Computed values

* junction between β-(AlxGa1−x)2O3 (x = 0.25) and β-AlInxGa1−xO3 (x = 0.25), (001) orientation, at the in-plane lattice constant of β-AlGaO3: a dielectric-dependent hybrid with spin–orbit coupling (remark: this method failed a lab check: barrier for holes) VBM of β-Al0.5Ga1.5O3 relative to β-AlIn0.25Ga0.75O3 0.113 eV
* substitutional Mo on the Co site at the CoSi2(110)/Si(110) interface, 0.8×10¹⁴ per cm²: r2SCAN (remark: another sort of site lies lower; the contact is strongly strained; an idealized interface; this method failed its lab check) segregation energy E_seg from the CoSi2 interior -0.28 eV
* PdSn on BAs(110): r2SCAN interfacial energy γ 1.52 J/m^2
* cubic CdO(100) deposited on orthorhombic SrIn2O4(001): r²SCAN+rVV10 with HSE06 band edges VBM of CdO relative to SrIn2O4 0.44 eV, CBM of CdO relative to SrIn2O4 -2.17 eV
* Mo(110)/anti-CdI2-type Nb2C(01−11): r²SCAN+rVV10 work of interfacial separation per unit area 4.52 J/m^2, effective work of adhesion min(W_sep, 2γ_metal) 4.52 J/m^2, Young's contact angle 70 °, interfacial distance 1.96 angstrom
* 2L-ReSeS: r²SCAN+rVV10 (remark: this method failed a lab check: work of separation) separation work 0.316 J/m^2
* TaIr3 on 3C-SiC(110): r2SCAN interfacial energy γ 2.32 J/m^2
* TaNi2–InGaP2(001) interface: r2SCAN interfacial energy γ 0.53 J/m^2